First-principles data

Task: estimate the GW (G0W0 from r²SCAN) result for monoclinic La2 O4 Zn1 (C2/m).
Answer: computed band gap 5.04 eV

Q: What does DFT (r2SCAN) give for orthorhombic Al1 Ni2 Sc1 Y1 (Imm2)?
A: The computed band gap is 0.00 eV.

Task: estimate the DFT (r2SCAN) result for orthorhombic Ba2 Ni2 Zn1 (Immm).
Answer: computed band gap 0.00 eV

Q: What does hybrid DFT (HSE06) give for Li4MnHfO6 (C2)?
A: The computed band gap is 4.02 eV.

Task: estimate the hybrid DFT (HSE06) result for tetragonal ordered RbI0.25Br0.75 (I4/mmm).
Answer: computed band gap 5.21 eV

Task: estimate the hybrid DFT (HSE06) result for tetragonal Ce4 Sb1 Te3 (I4/mmm).
Answer: computed band gap 0.00 eV

Task: estimate the hybrid DFT (HSE06) result for tetragonal Ca1 F4 Mn1 (I4/mcm).
Answer: computed band gap 5.68 eV

Task: estimate the hybrid DFT (HSE06) result for cubic Gd1 Np1 O6 Ra2 (Fm-3m).
Answer: computed band gap 3.07 eV

Task: estimate the r²SCAN+rVV10 result for La2Te (Cmcm).
Answer: computed band gap 0.00 eV

Task: estimate the hybrid DFT (HSE06) result for cubic Br6 F1 Li4 Mn1 (F-43m).
Answer: computed band gap 0.00 eV

Q: What does hybrid DFT (HSE06) give for orthorhombic Fe1 Ir1 Ru1 V1 (Pmmm)?
A: The computed band gap is 0.00 eV.

Task: estimate the DFT (r2SCAN) result for orthorhombic Co1 Fe14 Zn1 (Cmmm).
Answer: computed band gap 0.00 eV

Task: estimate the hybrid DFT (HSE06) result for NaCa2CrCl8 (P2/m).
Answer: computed band gap 3.78 eV

Q: What does hybrid DFT (HSE06) give for tetragonal Au5 Ca1 Ga1 (I-4m2)?
A: The computed band gap is 0.00 eV.

Q: What does hybrid DFT (HSE06) give for tetragonal Pu1 Ra2 S6 (P42/nmc)?
A: The computed band gap is 1.55 eV.

Q: What does hybrid DFT (HSE06) give for triclinic Au1 H6 Rb1 Si1 (P1)?
A: The computed band gap is 4.88 eV.

Q: What does hybrid DFT (HSE06) give for C12H9CdN3O4 (P-1)?
A: The computed band gap is 4.23 eV.

Task: estimate the DFT (r2SCAN) result for tetragonal Ca2 Cu1 Sr1 (P4/mmm).
Answer: computed band gap 0.00 eV

Q: What does r²SCAN+rVV10 give for Tl2BaSnSe4 (I-42m)?
A: The computed band gap is 1.08 eV.

Q: What does hybrid DFT (HSE06) give for RbTcBr5 (C2/c)?
A: The computed band gap is 1.40 eV.

Q: What does DFT (r2SCAN) give for Ag4InSb (F-43m)?
A: The computed band gap is 0.00 eV.

Q: What does r²SCAN+rVV10 give for C16H12BrNO5S (P-1)?
A: The computed band gap is 2.72 eV.

Q: What does hybrid DFT (HSE06) give for rhombohedral Cl8 Co1 Na6 (R-3m)?
A: The computed band gap is 4.62 eV.

Q: What does hybrid DFT (HSE06) give for Zr2ON2 (P1)?
A: The computed band gap is 2.83 eV.